Calculated properties

According to PET-MAD-S 1.6 (machine-learned potential), the Sr$_{3}$AgIn(001) surface [Cmcm] (5.6 Å thick film) has a γ$_{surf}$ of 0.48 J/m².

According to HSE06, the (11-20) surface of CaNiO3 [R-3c] (8.0 Å film) (remark: doubtful: it includes the strain energy of another functional's geometry) has a γ$_{surf}$ of 0.99 J/m².